Compound & Space group & System & Functional & Remark & Result \\
\hline
GaMn & - & (101)-cut slab, approximately 9 Å thick, {111} in cubic notation, with aluminum replacing the outermost gallium & PBE & - & mean nearest-neighbor separation 2.623 Å; geometric thickness (center to center of the outermost atoms) 6.809 Å; substituent–host nearest-neighbor distance in the film 2.643 Å \\
Au2CuSn3 & P6_3/mcm & - & PBE & - & N(E) within ~0.4 eV of EF 0.353 states/eV per atom \\
ordered MgS0.25Te0.75 & P3m1 & neutral H_i defect, 32 atoms per supercell & AM05 & - & net spin magnetic moment per cell 1 Bohr magnetons; largest single-site spin moment (m_max) 0.420 Bohr magnetons \\
AlGaIn2N4 (11-20) & P3m1 & 6.7-Å-thick slab & HSE06@PBE & - & ionization energy 6.2 eV \\
GaAl2As3 & - & (010) film, about 12 Å thick ({110} on the underlying cubic axes) & PW91 & - & CBM depth below vacuum 4.1 eV \\
ε-InSe & P-6m2 & sheet, 3 layers & rSCAN & - & orientationally averaged effective hole mass (harmonic average) 1.572 m_e \\
MgCu2-type Zn2Zr & - & Y_Zr defect, 1-in-8 replacement & PET-MAD-S 1.6 (machine-learned potential) & - & ΔE_sub 0.2 eV \\
ordered Ta0.5Nb0.5C (11-20) & P-6m2 & 6.1-Å-thick slab & PBEsol & - & work function φ 3.5 eV \\
AlGa2InS6 & R3 & - & r2SCAN & - & calculated maximum gap around the Fermi energy 1.773 eV; calculated energy of the lowest unoccupied state relative to the highest occupied state 1.773 eV \\
PtSn2Zn & P-3m1 & - & PBE & - & cell volume per atom 22 A^3/atom \\
ordered Sn0.5Ge0.5O2 & P2 & - & MACE-MPA-0 (machine-learned potential) & - & formation energy -1.6 eV atom⁻¹ \\
AlInN3Y & P3m1 & Zn_Al defect, 1-in-9 replacement & PW91+U & doubtful & net spin magnetic moment per cell 0.001 Bohr magnetons; largest single-site spin moment (m_max) 0.000 Bohr magnetons \\
AgAl (11-20) & P-6m2 & 6.0-Å-thick slab & PBE & - & surface energy per unit area 0.8 J/m^2 \\
Sr2HfTiO6 & I4/m & (100) surface, 11.1 Å film & LDA & - & CBM depth below vacuum 3.5 eV \\
antimony & - & (0001)-cut slab, slab thickness of about 11 Å & PBEsol & - & unit-cell parameter a 4.327 Å; mean nearest-neighbor separation 2.916 Å; geometric thickness (center to center of the outermost atoms) 8.881 Å \\
ordered Hf0.5Ti0.5O2 (0 1 0) & P2_1/m & 7.3-Å-thick slab & HSEsol & doubtful: the cells may differ in a second way, such as a distortion that only some of them made, so their differences needn't come from the stated change & calculated smallest valence-to-conduction band gap at the same k-point 5.076 eV \\
GePd3PtSi3 & Pm & - & PET-MAD-S 1.6 (machine-learned potential) & - & shear modulus (VRH average) 65.32 GPa; Young's modulus (Voigt–Reuss–Hill average) 170.7 GPa; frequency of the highest optical mode at Γ in the computed cell 369.9 1/cm; ΔH_mix relative to Pt4GeSi3 (Pm) and Pd4GeSi3 (Pm) -11.70 meV per atom; Poisson's ratio (Voigt–Reuss–Hill average) 0.306; polycrystalline longitudinal elastic wave velocity vl 5.053 km s⁻¹ \\
B1 lead sulfide (0 0 1) & - & 8.9-Å-thick slab & LDA & doubtful: it includes the strain energy of another functional's geometry & surface energy per unit area 0.4 J/m^2 \\
S2Se2TaW & P3m1 & P_S defect (next to 3 W), 1-in-8 replacement & PBE+D3(BJ) & - & N(E) within ~0.4 eV of EF 0.443 states/eV per atom \\
thortveitite-type yttrium disilicate & - & - & GLLB-SC & - & calculated band-gap energy 8.8 eV \\
CdSbS2Br & C2/m & Se substituting for Br, 25% Se & r2SCAN & - & net spin magnetic moment per cell 1 Bohr magnetons; largest single-site spin moment (m_max) 0.553 Bohr magnetons \\
AlN3ScY & C2/m & - & LDA & doubtful: it includes the strain energy of another functional's geometry & formation energy -1.8 eV atom⁻¹ \\
tetratantalum hafnium pentacarbide & R-3m & N_C defect (site 1 of 3), 5% N-doped & optB88-vdW & - & N(E) within ~0.4 eV of EF 0.273 states/eV per atom \\
Br6CdCs2Hg & Fm-3m & - & PET-OMat-S (machine-learned potential) & doubtful: the cell and its end members may not have kept one structure & ΔH_mix relative to CsCdBr3 (Pm-3m) and CsHgBr3 (Pm-3m) 5.054 meV per atom \\
LuSc2N3 & P-3m1 & - & SCAN & doubtful: it includes the strain energy of another functional's geometry & formation energy -2.1 eV atom⁻¹ \\
Pb3SSe2 & Immm & neutral Se_Pb defect (site 2 of 2), relative to the pure elements, supercell of 30 atoms & PET-OMAD-S (machine-learned potential) & - & formation energy E_f 2.0 eV \\
CdMgO4Zn2 & Pm & - & PBEsol & - & orientationally averaged effective hole mass (harmonic average) 0.509 m_e \\
CMoW (0 0 1) & P2_1/c & 6.1-Å-thick slab & PBE & - & work function φ 4.3 eV \\
ordered Mg0.5Zn0.5O & P3m1 & neutral Vac_Mg defect, relative to the pure elements, supercell of 36 atoms & PBEsol & - & formation energy E_f 8.5 eV \\
HfN4Ti2Zr (1 0 0) & I4/mmm & 8.8-Å-thick slab & PBE & - & N(E) within ~0.2 eV of EF 0.471 states/eV per atom \\
CN2Nb3 & P-6m2 & - & r2SCAN & - & unit-cell parameter a 2.986 Å; cell length c 8.594 Å \\
CGe3Si2Sn2 & Fmm2 & - & MACE-MPA-0 (machine-learned potential) & - & shear modulus (VRH average) 21.32 GPa; Young's modulus (Voigt–Reuss–Hill average) 57.18 GPa; frequency of the highest optical mode at Γ in the computed cell 527.2 1/cm; ΔH_mix relative to SnSiGe2 (P-4m2) and SnSiC2 (P-4m2) 99.88 meV per atom \\